Simulation summary

## rearranged form of bare monoclinic HfO2(001), then modified (O replaced by S: 11.4 per nm²), recoil ejection of S from the surface, kick along the outward normal to the S atom, which has 6 S-Hf bonds to the surface and lies 1.84 Å below the highest atom, 1.06 nm² cell at 0 K
r2SCAN molecular dynamics results
remark: not checked against measurements; it passes close to another atom; from the kinematics of one elastic head-on hit from behind, so not a sputtering threshold
minimum He projectile energy E$_{min}$ for the threshold recoil: 24.9 eV
minimum Ne projectile energy E$_{min}$ for the threshold recoil: 10.4 eV
minimum Ar projectile energy E$_{min}$ for the threshold recoil: 9.95 eV
minimum Kr projectile energy E$_{min}$ for the threshold recoil: 12.3 eV
minimum Xe projectile energy E$_{min}$ for the threshold recoil: 15.6 eV
lowest primary electron energy able to impart the threshold recoil: 128 keV

## (100)-oriented Si$_{0.5}$Ge$_{0.5}$ (2×1 reconstruction, starting termination of one H per dimer atom, subsequent HF uptake of 3.3 nm⁻²), recoil ejection of H from the surface, momentum imparted along the outward normal to H lying 1.79 Å below the uppermost atom and held to the surface by 1 H-Ge bond, 1.22 nm² surface cell at 0 K
r2SCAN molecular dynamics results
remark: not checked against measurements; from the kinematics of one elastic head-on hit from behind, so not a sputtering threshold
minimum He projectile energy E$_{min}$ for the threshold recoil: 5.08 eV
minimum Ne projectile energy E$_{min}$ for the threshold recoil: 18.0 eV
minimum Ar projectile energy E$_{min}$ for the threshold recoil: 34.0 eV
minimum Kr projectile energy E$_{min}$ for the threshold recoil: 69.6 eV
minimum Xe projectile energy E$_{min}$ for the threshold recoil: 108 eV
lowest primary electron energy able to impart the threshold recoil: 1.50 keV

## TiN(100) with each replaced N exchanged for 2 O, 11.2 per nm², starting from the bare surface, recoil ejection of Ti from the surface, T = 0 K, cell area A = 0.71 nm², outward recoil ⊥ surface, Ti bound to 5 substrate O atoms, height −0.44 Å relative to the topmost atom
r2SCAN molecular dynamics results
remark: not checked against measurements; the free atom's calculated spin isn't the real one's; from the kinematics of one elastic head-on hit from behind, so not a sputtering threshold
minimum He projectile energy E$_{min}$ for the threshold recoil: 39.7 eV
minimum Ne projectile energy E$_{min}$ for the threshold recoil: 13.5 eV
minimum Ar projectile energy E$_{min}$ for the threshold recoil: 11.4 eV
minimum Kr projectile energy E$_{min}$ for the threshold recoil: 12.2 eV
minimum Xe projectile energy E$_{min}$ for the threshold recoil: 14.4 eV
lowest primary electron energy able to impart the threshold recoil: 205 keV

## silicon (100) (clean p(2×2) asymmetric-dimer starting surface, HF uptake 6.8 nm⁻²), recoil ejection of H from the surface, momentum imparted along the outward normal to H lying 1.88 Å below the uppermost atom and held to the surface by 1 H-Si bond, 1.18 nm² surface cell at 0 K
r2SCAN molecular dynamics results
remark: this method missed its lab check on differences between elements' cohesive energies; from the kinematics of one elastic head-on hit from behind, so not a sputtering threshold
minimum He projectile energy E$_{min}$ for the threshold recoil: 5.65 eV
minimum Ne projectile energy E$_{min}$ for the threshold recoil: 20.0 eV
minimum Ar projectile energy E$_{min}$ for the threshold recoil: 37.8 eV
minimum Kr projectile energy E$_{min}$ for the threshold recoil: 77.3 eV
minimum Xe projectile energy E$_{min}$ for the threshold recoil: 120 eV
lowest primary electron energy able to impart the threshold recoil: 1.67 keV

## surface obtained by adding 4.8 O atoms per nm² to bare Al(111), recoil ejection of Al from the surface, Al kicked along the outward surface normal, bonded to the surface by 8 Al-Al and 2 Al-O bonds, 0.70 Å beneath the topmost atom, 0.83 nm² supercell, T = 0 K
r2SCAN molecular dynamics results
remark: this method missed its lab check on differences between elements' cohesive energies; from the kinematics of one elastic head-on hit from behind, so not a sputtering threshold
minimum He projectile energy E$_{min}$ for the threshold recoil: 14.6 eV
minimum Ne projectile energy E$_{min}$ for the threshold recoil: 6.72 eV
minimum Ar projectile energy E$_{min}$ for the threshold recoil: 6.83 eV
minimum Kr projectile energy E$_{min}$ for the threshold recoil: 8.93 eV
minimum Xe projectile energy E$_{min}$ for the threshold recoil: 11.6 eV
lowest primary electron energy able to impart the threshold recoil: 75.3 keV

## surface obtained by adding 6.1 I atoms per nm² to bare Cu(111), recoil ejection of I from the surface, momentum imparted along the outward normal to the topmost atom, I, held to the surface by 3 I-Cu bonds, 0.66 nm² surface cell at 0 K
r2SCAN molecular dynamics results
remark: this method missed its lab check on differences between elements' cohesive energies; may be off, as the trajectory didn't conserve energy well; from the kinematics of one elastic head-on hit from behind, so not a sputtering threshold
minimum He projectile energy E$_{min}$ for the threshold recoil: 25.7 eV
minimum Ne projectile energy E$_{min}$ for the threshold recoil: 6.43 eV
minimum Ar projectile energy E$_{min}$ for the threshold recoil: 4.18 eV
minimum Kr projectile energy E$_{min}$ for the threshold recoil: 3.18 eV
minimum Xe projectile energy E$_{min}$ for the threshold recoil: 3.05 eV
lowest primary electron energy able to impart the threshold recoil: 153 keV

## originally bare β-Si$_3$N$_4$(10$\bar{1}$0) where 2 N were replaced by 3 O at 0.8 per nm², recoil ejection of O from the surface, momentum imparted along the outward normal to the topmost atom, O, held to the surface by 2 O-Si bonds, 1.32 nm² surface cell at 0 K
r2SCAN molecular dynamics results
remark: not checked against measurements; from the kinematics of one elastic head-on hit from behind, so not a sputtering threshold
minimum He projectile energy E$_{min}$ for the threshold recoil: 14.4 eV
minimum Ne projectile energy E$_{min}$ for the threshold recoil: 9.32 eV
minimum Ar projectile energy E$_{min}$ for the threshold recoil: 11.3 eV
minimum Kr projectile energy E$_{min}$ for the threshold recoil: 17.1 eV
minimum Xe projectile energy E$_{min}$ for the threshold recoil: 23.8 eV
lowest primary electron energy able to impart the threshold recoil: 63.2 keV

## initially bare MgO(100), then modified (O replaced by 2 F: 5.7 per nm²), recoil ejection of Mg from the surface, kick along the outward normal to the Mg atom, which has 1 Mg-O and 4 Mg-F bonds to the surface and lies 0.16 Å below the highest atom, 1.41 nm² cell at 0 K
r2SCAN molecular dynamics results
remark: not checked against measurements; from the kinematics of one elastic head-on hit from behind, so not a sputtering threshold
minimum He projectile energy E$_{min}$ for the threshold recoil: 27.1 eV
minimum Ne projectile energy E$_{min}$ for the threshold recoil: 13.3 eV
minimum Ar projectile energy E$_{min}$ for the threshold recoil: 14.0 eV
minimum Kr projectile energy E$_{min}$ for the threshold recoil: 18.8 eV
minimum Xe projectile energy E$_{min}$ for the threshold recoil: 24.9 eV
lowest primary electron energy able to impart the threshold recoil: 129 keV

## initially bare Mo(100), then modified (added Cl: 7.6 per nm²), recoil ejection of Cl from the surface, kick along the outward normal to the Cl atom, which has 2 Cl-Mo bonds to the surface and is outermost, 0.79 nm² cell at 0 K
r2SCAN molecular dynamics results
remark: this method missed its lab check on differences between elements' cohesive energies; from the kinematics of one elastic head-on hit from behind, so not a sputtering threshold
minimum He projectile energy E$_{min}$ for the threshold recoil: 12.4 eV
minimum Ne projectile energy E$_{min}$ for the threshold recoil: 4.89 eV
minimum Ar projectile energy E$_{min}$ for the threshold recoil: 4.53 eV
minimum Kr projectile energy E$_{min}$ for the threshold recoil: 5.41 eV
minimum Xe projectile energy E$_{min}$ for the threshold recoil: 6.75 eV
lowest primary electron energy able to impart the threshold recoil: 68.4 keV

## clean wurtzite ZnO(10$\bar{1}$0) surface, recoil ejection of Zn from the surface, θ = 25° from the outward normal, φ random over open azimuths, Zn with 3 Zn-O surface bonds sitting 0.34 Å beneath the highest atom, 1.34 nm² cell, T = 0 K
r2SCAN molecular dynamics results
remark: not checked against measurements; from the kinematics of one elastic head-on hit from behind, so not a sputtering threshold
minimum He projectile energy E$_{min}$ for the threshold recoil: 43.3 eV
minimum Ne projectile energy E$_{min}$ for the threshold recoil: 13.1 eV
minimum Ar projectile energy E$_{min}$ for the threshold recoil: 10.0 eV
minimum Kr projectile energy E$_{min}$ for the threshold recoil: 9.56 eV
minimum Xe projectile energy E$_{min}$ for the threshold recoil: 10.6 eV
lowest primary electron energy able to impart the threshold recoil: 229 keV